Computed values

PBEsol gives Sn$_2$Si$_3$Ge$_5$ (C2) a formation enthalpy of 0.04 eV/atom.
r2SCAN gives Rb$_5$Ca$_2$As$_3$ (I4/mmm) a formation enthalpy of -0.73 eV/atom.
TPSS predicts that SnSiO4 (I41md) (remark: doubtful: it includes the strain energy of another functional's geometry) has a formation enthalpy of -2.10 eV/atom.
PBEsol gives Li$_2$PNbS$_6$ (R3) (remark: doubtful: it includes the strain energy of another functional's geometry) a formation enthalpy of -0.64 eV/atom.
optB88-vdW predicts that MoGeSi (Cmcm) (remark: doubtful: it includes the strain energy of another functional's geometry) has a formation enthalpy of -0.14 eV/atom.
PET-OMat-S (machine-learned potential) gives Au$_4$Al (R$\bar{3}$m) a formation enthalpy of -0.18 eV/atom.
PBE gives D022 TiAl$_3$ (I4/mmm) (remark: doubtful: it includes the strain energy of another functional's geometry) a formation enthalpy of -0.39 eV/atom. Measurements on it find a formation enthalpy of -149.6 kJ/mol (from fcc Al and alpha-Ti).
revPBE gives GaInO3 (R3c) a formation enthalpy of -1.50 eV/atom.